Calculated properties

Y8O10(O2)F2 [C2/m] / a learned potential, quasi-harmonic to first order, on a structure that the potential relaxed and DFT didn't / average linear thermal expansion coefficient at room temperature (machine-learning potential) 10.1 ppm/°C / average coefficient of linear thermal expansion between 300 and 1000 K from a machine-learned interatomic potential 11.4 ppm/°C / average Grüneisen parameter at room temperature from a machine-learning potential 1.76 / thermal pressure coefficient at room temperature from a machine-learning potential 4.45 MPa/K